Simulation summary

At the PET-MAD-S 1.6 (machine-learned potential) level, NaCl-type CHf ((110) in-plane biaxial strain of -1%) shows a cell volume per atom of 12.3 Å^3/atom. According to PBE, BaCaIN [No. 25] (under an applied pressure of 4 GPa) has a cell volume per atom of 31.3 Å^3/atom.